## Mg₃CAs (Pm3̄m)
r²SCAN results
density: 3.27 g/cm³
energy above competing phases: 250 meV/atom
cohesive energy: 3.27 eV/atom
states at Fermi level: 0.52 per eV per atom

## W₂HfN (I4/mmm)
r²SCAN results
density: 16.79 g/cm³
cohesive energy: 7.72 eV/atom
states at Fermi level: 0.378 per eV per atom

## Y2MgGa2 (P4/mbm)
r²SCAN results
density: 4.86 g/cm³
energy above competing phases: 18 meV/atom
cohesive energy: 3.76 eV/atom
states at Fermi level: 0.58 per eV per atom

## NiNaSb₂ (P3̄m1)
r²SCAN results
density: 5.73 g/cm³
cohesive energy: 3.04 eV/atom
states at Fermi level: 0.242 per eV per atom

## AuBaH (P4/nmm)
r2SCAN+rVV10 results
density: 7.87 g/cm³
cohesive energy: 3.28 eV/atom
states at Fermi level: 0.163 per eV per atom

## Nb₅B₃C (Cmcm)
r²SCAN results
density: 7.63 g/cm³
energy above competing phases: 71 meV/atom
cohesive energy: 7.18 eV/atom
states at Fermi level: 0.35 per eV per atom

## AuNb₂C (P6₃/mmc)
r²SCAN results
density: 10.94 g/cm³
energy above competing phases: -2 meV/atom
cohesive energy: 6.45 eV/atom
states at Fermi level: 0.51 per eV per atom

## Nb₂ZnS₄ (Pmc2₁)
r2SCAN+rVV10 results
density: 4.83 g/cm³
energy above competing phases: 109 meV/atom
cohesive energy: 5.07 eV/atom

## Ru₂TaLi (Fm3̄m)
r²SCAN results
density: 11.57 g/cm³
energy above competing phases: 60 meV/atom
cohesive energy: 5.74 eV/atom
states at Fermi level: 0.77 per eV per atom

## Al₃Tl₄Ge₃O₁₂Cl (P2₁)
r²SCAN results
density: 5.30 g/cm³
energy above competing phases: 23 meV/atom
cohesive energy: 4.92 eV/atom

## Sn₂TlSbS₄ (Cm)
r²SCAN results
density: 5.28 g/cm³
energy above competing phases: 25 meV/atom
cohesive energy: 3.30 eV/atom

## LiTe₃ (Im3̄m)
r2SCAN+rVV10 results
density: 5.71 g/cm³
energy above competing phases: 7 meV/atom
cohesive energy: 2.72 eV/atom
states at Fermi level: 0.32 per eV per atom
measured: LiTe3 (trigonal, P-3c1): density 5.53 g/cm³ (X-ray density)